Pd2Si2Yb (space group I4/mmm) by DFT (r2SCAN) -> permittivity at 633 nm (ε1) -9.4, permittivity at 633 nm (ε2) 13
calcium zinc oxysulfide (CaZnOS) (space group Pca2_1) by DFT (r2SCAN) -> electron density of states mass 0.36 m_e, effective density of conduction states at 300 K 5.4e+18 per cm³, distance to the next conduction band 0.29 eV, hole mass 1.1 m_e, hole density of states mass 1.2 m_e, effective density of valence states at 300 K 3.1e+19 per cm³
Cs3I8Rb3V (space group R-3m) by r²SCAN+U+rVV10 -> sizes of spin moments (with spin-orbit coupling, V) 2.75 μB, net spin moment (with spin-orbit coupling) 3.00 μB per formula unit
BaGaPaO5 (space group C2/c) by DFT (r2SCAN) -> energy above hull 36 meV/atom, cohesive energy 6.35 eV/atom, density 6.46 g/cm³, formation energy with spin-orbit coupling -3.186 eV/atom